Computed values

DFT (PBEsol) run on orthorhombic Pca2_1 HfO2:Ca (3.12% of cation sites) with compensating vacancies on 1.56% and additional uncompensated vacancies on 1.56% of the O sites, fully relaxed, one Hf31CaO62 SQS, uniform switching through the tetragonal P4_2/nmc structure (remark: not checked against measurements) finished: polarisation switching barrier = 68.5 meV per formula unit, E_reversed − E_initial (dopants fixed in place) = 23.5 meV per formula unit, P_s = ΔP/2 along the c axis = 50.0 μC/cm2
hybrid DFT (HSE06) run on wurtzite aluminum nitride, O_{i} (remark: a lower state may be missing; this method missed its lab check) finished: most positive thermodynamically stable charge state = 1 e, lowest stable charge state = -2 e
harmonic transition-state theory on optB88-vdW//rev-vdW-DF2 run on the reaction SiHF* → SiH* + F* on Si-terminated IrSi(011) (axes b < a < c) (remark: the same calculation in rev-vdW-DF2 missed its lab check on barriers) finished: 200 °C forward rate constant, log10(k/s⁻¹) = 8.6, 300 °C forward rate constant, log10(k/s⁻¹) = 9.3, 400 °C forward rate constant, log10(k/s⁻¹) = 9.7, log10 of the reverse reaction rate per site in s⁻¹ at unit coverages and 300 °C = 9.6
B2GP-PLYP-D3(BJ)//ωB97X-D3(BJ) run on gaseous GaMe2(tBu), name: (tert-butyl)dimethylgallium finished: vertical IP = 8.41 eV
optB88-vdW//rev-vdW-DF2 run on CH3NH2 adsorbed at the Ru/Si-terminated (110) face of CsCl-type RuSi (remark: the same calculation in rev-vdW-DF2 missed its lab check) finished: ΔE_ads (negative for stable adsorption) = -1.16 eV, formation energy (gas-phase references: CH4, NH3, H2) = -0.13 eV
rev-vdW-DF2 run on I_Si in CoSi(100) (Co/Si-terminated, site depth 0.6 Å), structural relaxation displaces iodine from the site (remark: this method missed its lab check on pure metals) finished: segregation energy relative to the equivalent site 4.4 Å below the surface (negative if this site is favored) = -4.81 eV
ωB97M-V/SMD//B3LYP-D4 with no outer waters run on aqueous [HfF7]³⁻, capped trigonal prismatic, singlet finished: lowest Hf–F bond order (Wiberg) = 0.48, largest WBI among the Hf–F bonds = 0.52
HSE06 ΔSCF on r2SCAN+rVV10 geometries run on hydroxylated monoclinic HfO2(-111), with 2.3 terminal OH and 2.3 bridging OH per nm², Cl atom (bonded to Cl, and to Hf of the surface) of intact adsorbed Cl2, coverage 0.76 per nm² (remark: its lab check passed, but had no case like this; less sure, as electrons probably drifted into a level that the hole pulls down) finished: BE(Cl 2p3/2) relative to E_vac of the surface prior to adsorption (single-line experimental calibration) = 205.82 eV
r2SCAN+rVV10 run on W(110) bearing 3.5 terrace F per nm², etch step *WF3 + *F → WF4(g) (the W is an adatom, and takes F from the terrace), 1.13 nm² surface cell finished: ZPE(TS) − ZPE(IS) = -0.02 eV
HSE06 on r2SCAN geometries run on amorphous InGaZnO_x (In/Ga/Zn molar ratio 3/1/1), O atom (bonded to 4 In; 2.91 Å from the defect) at an O vacancy holding one H (charge +1; as H on metal; the missing O was bonded to 3 In; nearest metals In at 2.1 Å, In at 2.1 Å, In at 2.1 Å, Ga at 3.5 Å and In at 3.8 Å) (remark: such values missed their lab check; a learned potential made the glass) finished: ¹⁷O quadrupolar coupling constant C_Q = -1.49 MHz
DFT (r2SCAN) run on amorphous In-Ga oxide (In:Ga = 1:5), In atom (neighbours O at 2.06, 2.09, 2.16, 2.17, 2.27 and 2.29 Å; nearest metal Ga at 2.92 Å; 6.08 Å from the defect) at an O vacancy holding one H (charge 0; as H on metal; the missing O was bonded to 3 Ga; nearest metals Ga at 1.8 Å, Ga at 2.1 Å, Ga at 2.3 Å, Ga at 3.2 Å and Ga at 3.3 Å) (remark: not checked against measurements; a learned potential made the glass; it may ionize in a larger cell; this method's Ga and In couplings were 30 to 70% too small in two measured radicals; the isotropic part lacks core polarization; this form is never the stable one in HSE06) finished: ¹¹⁵In isotropic hyperfine coupling constant = 67.1 MHz, smallest-magnitude principal value of the ¹¹⁵In hyperfine tensor = 66.2 MHz, ¹¹⁵In HFCC (intermediate-magnitude principal component) = 66.6 MHz, principal value of A(¹¹⁵In) with the largest magnitude = 68.7 MHz
r2SCAN+rVV10 with HSE06 band edges run on cristobalite-like germanium diselenide [I-42d], Cl_{Se}, growth conditions chosen to minimise the dopant's formation energy, chemical potentials of -1.43 eV (Cl) and -0.42 eV (Se) referenced to the elements (remark: not checked against measurements) finished: ΔE_f(q = +1) with the Fermi energy at the VBM = -0.13 eV, ΔE_f(q = 0) with the Fermi energy at the VBM = 1.12 eV, ΔE_f(q = -1) with the Fermi energy at the VBM = 2.46 eV, formation energy (E_F = E_g/2) = 1.05 eV